First-principles data

Within LAK on r²SCAN geometries, an O atom (bonded to 1 In and 2 Ga; 2.74 Å from the defect) at an O vacancy holding two H (charge +2; as one H on metal and a hydroxyl; the missing O was bonded to 3 Ga and 1 Zn; nearest metals Ga at 1.8 Å, Ga at 2.0 Å, Ga at 2.4 Å, Zn at 2.7 Å and Ga at 3.5 Å) in a-InGaZnO (In:Ga:Zn = 1:4:1) (remark: such values missed their lab check; a learned potential made the glass) is found to have a quadrupole coupling C_Q of ¹⁷O of 3.54 MHz.

NiCl2 adsorbed on the Si-terminated NiSi2(111) surface pre-covered by 15.6 Ni nm⁻² (slab cell with a surface area of 1.15 nm²) was studied in rev-vdW-DF2, where its net Bader charge on the adsorbate equals -0.64 e, its work function change on adsorption equals 0.39 eV and its highest harmonic wavenumber of the adsorbate equals 365 cm-1.

A fluorine–hafnium defect pair (F_{O}–Hf_{Y}) in cubic yttrium oxide in Ia-3, cubic (lowest-energy structure taken separately for each charge) was studied in hybrid DFT (HSE06) (remark: not checked against measurements), where its relaxation volume (charge 0) equals -2.3 Å³, its slope of the formation energy with tensile biaxial strain in the (001) plane (charge 0, minimum over orientations) equals -3 meV/%, its slope of the formation energy with tensile biaxial strain in the (001) plane (charge 0, maximum over orientations) equals 35 meV/%, its slope of the formation energy with tensile strain under uniaxial stress along [110] (charge 0, minimum over orientations) equals -5 meV/% and its slope of the formation energy with tensile strain under uniaxial stress along [110] (charge 0, maximum over orientations) equals 33 meV/%.

Within r²SCAN molecular dynamics, the oxygen recoil atom in InGaZnO4 (IGZO) (layered, Ga/Zn ordering, b < a < c, PKA with 2 Ga and 2 Zn nearest neighbours, 182 atoms at 0 K, fired in the [1 -0.3 -0.75] direction, 42° from the closest bond, track passing 0.3 Å from the O atom 2.6 Å ahead) (remark: may be off, as a trajectory didn't conserve energy well) is found to have a farthest excursion of the struck atom (after a recoil of 22.6 eV) of 2.61 Å and a farthest excursion of the struck atom (after a recoil of 24.8 eV) of 2.60 Å.